Computed values

HSE06 hybrid DFT gives a defect pair of an Y atom occupying a Hf lattice site and an O vacancy in ordered Hf₀.₅Zr₀.₅O₂ [Pc] (ordered alloy, lowest-energy configuration for each charge state) (remark: the supercell may bias an open shell's anisotropy; not checked against measurements) a lowest principal value of the elastic dipole (positive if it expands the crystal) (charge 0) of 4.5 eV, a middle principal value of the elastic dipole (positive if it expands the crystal) (charge 0) of 5.2 eV and a highest principal value of the elastic dipole (positive if it expands the crystal) (charge 0) of 8.1 eV. HSE06 hybrid DFT predicts that Ga on Al's site next to S on N's site in wurtzite AlN [P63mc] (in its lowest form at each charge) (remark: not checked against measurements) has a lowest principal value of the elastic dipole (positive if it expands the crystal) (charge -1, Fermi level at the valence band top) of 23.7 eV, a middle principal value of the elastic dipole (positive if it expands the crystal) (charge -1, Fermi level at the valence band top) of 27.9 eV and a highest principal value of the elastic dipole (positive if it expands the crystal) (charge -1, Fermi level at the valence band top) of 28.2 eV. r2SCAN meta-GGA predicts that a defect pair of a C atom occupying an O lattice site and a Ca atom occupying a Ga lattice site in beta-gallium sesquioxide (ground-state configuration in each charge state) (remark: the supercell may bias an open shell's anisotropy; not checked against measurements) has a lowest principal value of the elastic dipole (positive if it expands the crystal) (charge 0) of 8.7 eV, a middle principal value of the elastic dipole (positive if it expands the crystal) (charge 0) of 19.2 eV and a highest principal value of the elastic dipole (positive if it expands the crystal) (charge 0) of 20.5 eV. HSE06 hybrid DFT predicts that a defect pair of a Li atom occupying a Ga lattice site and a Sn atom occupying a Ga lattice site in wurtzite gallium mononitride (ground-state configuration in each charge state) (remark: not checked against measurements) has a lowest principal value of the elastic dipole (positive if it expands the crystal) (charge 0) of 8.3 eV, a middle principal value of the elastic dipole (positive if it expands the crystal) (charge 0) of 9.4 eV and a highest principal value of the elastic dipole (positive if it expands the crystal) (charge 0) of 11.7 eV. HSE06 hybrid DFT gives Au on Si's site next to Ga on Si's site in diamond cubic Si [Fd-3m] (in its lowest form at each charge) a lowest principal value of the elastic dipole (positive if it expands the crystal) (charge -1, Fermi level at the valence band top) of -4.4 eV, a middle principal value of the elastic dipole (positive if it expands the crystal) (charge -1, Fermi level at the valence band top) of 4.2 eV and a highest principal value of the elastic dipole (positive if it expands the crystal) (charge -1, Fermi level at the valence band top) of 12.7 eV. DFT (PBEsol) gives the Br interstitial in rutile germanium(IV) oxide (in the lowest-energy configuration along its migration path) (remark: not checked against measurements) a lowest principal value of the elastic dipole (positive if it expands the crystal) (charge +1, Fermi level at the valence band top) of 28.2 eV, a middle principal value of the elastic dipole (positive if it expands the crystal) (charge +1, Fermi level at the valence band top) of 37.7 eV and a highest principal value of the elastic dipole (positive if it expands the crystal) (charge +1, Fermi level at the valence band top) of 42.4 eV. DFT (PBEsol) predicts that a defect pair of a substitutional Ga atom and a lattice vacancy in metallic silver (Ag) [Fm-3m] (in the lowest-energy configuration along its migration path) (remark: this method missed its lab check) has a lowest principal value of the elastic dipole (positive if it expands the crystal) of -5.5 eV, a middle principal value of the elastic dipole (positive if it expands the crystal) of -5.2 eV and a highest principal value of the elastic dipole (positive if it expands the crystal) of -4.6 eV. HSE06 hybrid DFT predicts that Al on Si's site next to O on C's site in 4H-SiC [P63mc] (in its lowest form at each charge) (remark: not checked against measurements) has a lowest principal value of the elastic dipole (positive if it expands the crystal) (charge +1, Fermi level at the valence band top) of -2.1 eV, a middle principal value of the elastic dipole (positive if it expands the crystal) (charge +1, Fermi level at the valence band top) of 3.4 eV and a highest principal value of the elastic dipole (positive if it expands the crystal) (charge +1, Fermi level at the valence band top) of 3.5 eV. DFT (PBEsol) gives the S interstitial in zinc-blende aluminium arsenide (in the lowest-energy configuration along its migration path) (remark: not checked against measurements) a lowest principal value of the elastic dipole (positive if it expands the crystal) (charge 0) of 3.2 eV, a middle principal value of the elastic dipole (positive if it expands the crystal) (charge 0) of 6.9 eV and a highest principal value of the elastic dipole (positive if it expands the crystal) (charge 0) of 15.2 eV. HSE06 hybrid DFT predicts that a defect pair of a Cu atom occupying a Zn lattice site and a Zn vacancy in sphalerite (zinc monosulfide) (in the lowest-energy configuration along its migration path) (remark: not checked against measurements) has a lowest principal value of the elastic dipole (positive if it expands the crystal) (charge -2, Fermi level at the valence band top) of -5.4 eV, a middle principal value of the elastic dipole (positive if it expands the crystal) (charge -2, Fermi level at the valence band top) of -3.2 eV and a highest principal value of the elastic dipole (positive if it expands the crystal) (charge -2, Fermi level at the valence band top) of -3.0 eV. r2SCAN meta-GGA gives a defect pair of a C atom occupying an O lattice site and a Si atom occupying a Zr lattice site in m-zirconium(IV) oxide (ground-state configuration in each charge state) (remark: not checked against measurements) a lowest principal value of the elastic dipole (positive if it expands the crystal) (charge +2, Fermi level at the valence band top) of -8.9 eV, a middle principal value of the elastic dipole (positive if it expands the crystal) (charge +2, Fermi level at the valence band top) of -3.9 eV and a highest principal value of the elastic dipole (positive if it expands the crystal) (charge +2, Fermi level at the valence band top) of 3.8 eV. r2SCAN meta-GGA predicts that a defect pair of a substitutional S atom and a C self-interstitial in diamond (carbon) (ground-state configuration in each charge state) has a lowest principal value of the elastic dipole (positive if it expands the crystal) (charge +2, Fermi level at the valence band top) of 27.1 eV, a middle principal value of the elastic dipole (positive if it expands the crystal) (charge +2, Fermi level at the valence band top) of 46.7 eV and a highest principal value of the elastic dipole (positive if it expands the crystal) (charge +2, Fermi level at the valence band top) of 70.3 eV. r2SCAN meta-GGA gives the Au interstitial in anatase titanium(IV) oxide (in the lowest-energy configuration along its migration path) (remark: not checked against measurements) a lowest principal value of the elastic dipole (positive if it expands the crystal) (charge +3, Fermi level at the valence band top) of 15.5 eV, a middle principal value of the elastic dipole (positive if it expands the crystal) (charge +3, Fermi level at the valence band top) of 22.4 eV and a highest principal value of the elastic dipole (positive if it expands the crystal) (charge +3, Fermi level at the valence band top) of 22.4 eV. DD-r2SCAN gives a Sc atom occupying an Y lattice site in cubic yttrium sesquioxide (ground-state configuration in each charge state) (remark: not checked against measurements) a lowest principal value of the elastic dipole (positive if it expands the crystal) (charge 0) of -8.4 eV, a middle principal value of the elastic dipole (positive if it expands the crystal) (charge 0) of -8.4 eV and a highest principal value of the elastic dipole (positive if it expands the crystal) (charge 0) of -6.3 eV. DD-r2SCAN predicts that Cl on O's site next to Ga on Al's site in alpha-Al2O3 [R-3c] (in its lowest form at each charge) (remark: the supercell may bias an open shell's anisotropy; not checked against measurements) has a lowest principal value of the elastic dipole (positive if it expands the crystal) (charge +2, Fermi level at the valence band top) of 19.1 eV, a middle principal value of the elastic dipole (positive if it expands the crystal) (charge +2, Fermi level at the valence band top) of 23.6 eV and a highest principal value of the elastic dipole (positive if it expands the crystal) (charge +2, Fermi level at the valence band top) of 42.4 eV. HSE06 hybrid DFT gives a Ni atom occupying a B lattice site in cubic boron monoarsenide [F-43m] (ground-state configuration in each charge state) (remark: not checked against measurements) a lowest principal value of the elastic dipole (positive if it expands the crystal) (charge -2, Fermi level at the valence band top) of 5.4 eV, a middle principal value of the elastic dipole (positive if it expands the crystal) (charge -2, Fermi level at the valence band top) of 12.0 eV and a highest principal value of the elastic dipole (positive if it expands the crystal) (charge -2, Fermi level at the valence band top) of 12.0 eV.